According to r2SCAN+U, double perovskite Sr<sub>2</sub>MnUO<sub>6</sub> has a formation energy from the elements of -3.1 eV/atom. At the r²SCAN level, rhombohedral RaAg<sub>6</sub>F<sub>12</sub> [R-3m] shows a formation energy from the elements of -1.7 eV/atom. At the r2SCAN+U level, monoclinic LiFe<sub>4</sub>(PO<sub>4</sub>)<sub>4</sub> [C2] shows a formation energy from the elements of -2.2 eV/atom. According to r²SCAN, AgAu6Zn5 [Cmmm] has a formation energy from the elements of -0.2 eV/atom. At the r2SCAN+U level, monoclinic BiGa<sub>2</sub>CrO<sub>6</sub> [C2/c] shows a formation energy from the elements of -1.9 eV/atom. According to r2SCAN+rVV10, monoclinic Pb<sub>2</sub>CdSnCl<sub>8</sub> [P2/m] has a formation energy from the elements of -1.3 eV/atom. At the r²SCAN level, orthorhombic K<sub>2</sub>Bi(IO<sub>3</sub>)<sub>5</sub> [Aem2] shows a formation energy from the elements of -0.7 eV/atom. At the r2SCAN+rVV10 level, triclinic C<sub>25</sub>H<sub>25</sub>BrO<sub>5</sub> [P1] shows a formation energy from the elements of -0.2 eV/atom. At the r2SCAN+rVV10 level, monoclinic Ca<sub>3</sub>Y<sub>4</sub>Te<sub>8</sub> [C2/m] shows a formation energy from the elements of -1.8 eV/atom. According to r²SCAN, orthorhombic Cu<sub>5</sub>AlSi [Cmcm] has a formation energy from the elements of -0.1 eV/atom. At the r²SCAN level, monoclinic Ni<sub>4</sub>Ge<sub>3</sub>As<sub>9</sub> [Cm] shows a formation energy from the elements of -0.2 eV/atom. At the r²SCAN level, tetragonal Y<sub>3</sub>InO [I4/mmm] shows a formation energy from the elements of -1.5 eV/atom. At the r2SCAN+U level, cubic SrMn<sub>3</sub>Cr<sub>4</sub>O<sub>12</sub> [Im-3] shows a formation energy from the elements of -2.3 eV/atom. According to r²SCAN, Rb2ZrW3O12 [R-3m] has a formation energy from the elements of -2.6 eV/atom. According to r²SCAN, Y6NiIn2 [P-62m] has a formation energy from the elements of -0.4 eV/atom. At the r²SCAN level, hexagonal Sc<sub>4</sub>SiC<sub>2</sub>Sb [P-6m2] shows a formation energy from the elements of -0.8 eV/atom. At the r²SCAN level, rhombohedral Zn<sub>3</sub>Al<sub>2</sub> [R-3m] shows a formation energy from the elements of 0.0 eV/atom. At the r2SCAN+rVV10 level, monoclinic Rb<sub>3</sub>Y<sub>2</sub>AcSe<sub>6</sub> [C2/m] shows a formation energy from the elements of -2.0 eV/atom. According to r2SCAN+U+rVV10, Tl₂CaMnCl₆ [R3̄, no. 148] has a formation energy from the elements of -1.8 eV/atom. At the r²SCAN level, monoclinic Ca<sub>4</sub>Au<sub>5</sub>Zn<sub>3</sub> [Pm] shows a formation energy from the elements of -0.7 eV/atom. At the r²SCAN level, CmFe2AsN [Cmcm] shows a formation energy from the elements of -0.7 eV/atom. At the r²SCAN level, MoMnRhSi [F-43m] shows a formation energy from the elements of -0.5 eV/atom. According to r²SCAN, RbAgBe2F6 [C2/c] has a formation energy from the elements of -3.0 eV/atom. According to r2SCAN+U, ZnFeP2O7 [P21/c] has a formation energy from the elements of -2.3 eV/atom. At the r²SCAN level, orthorhombic Hf<sub>6</sub>MnRh<sub>5</sub> [Immm] shows a formation energy from the elements of -0.8 eV/atom. At the r²SCAN level, hexagonal Lu<sub>6</sub>Co<sub>30</sub>P<sub>19</sub> [P-6] shows a formation energy from the elements of -0.8 eV/atom. According to r²SCAN, orthorhombic FeRhGe<sub>2</sub> [Pmc2<sub>1</sub>] has a formation energy from the elements of -0.2 eV/atom. According to r2SCAN+rVV10, monoclinic PtAuTe<sub>4</sub> [C2/m] has a formation energy from the elements of -0.2 eV/atom. At the r²SCAN level, orthorhombic CuCoTiS<sub>4</sub> [Imma] shows a formation energy from the elements of -0.9 eV/atom. At the r²SCAN level, CaLuF5 [C2/c] shows a formation energy from the elements of -4.3 eV/atom. At the r2SCAN+rVV10 level, BiIn3Se6 [P21/m] shows a formation energy from the elements of -0.6 eV/atom. At the r²SCAN level, tetragonal CrNi<sub>15</sub>Sn<sub>4</sub> [P4/mmm] shows a formation energy from the elements of -0.1 eV/atom.